Within r2SCAN meta-GGA, Hf$_{Zn}$ in IGZO (#160) (ordered model, charge +2) is found to have a separation between the hafnium atom and each of its 3 nearest oxygen atoms of 1.97 Å, a radial force constant k$_r$ between Hf and each of its 3 nearest O neighbours of 16.1 eV/Å², a Hf–O distance (4th nearest O atom) of 1.98 Å, a Hf–O stretching force constant for the 4th nearest O atom of 14.4 eV/Å², a Hf–O distance (5th nearest O atom) of 2.31 Å and a Hf–O stretching force constant for the 5th nearest O atom of 1.0 eV/Å².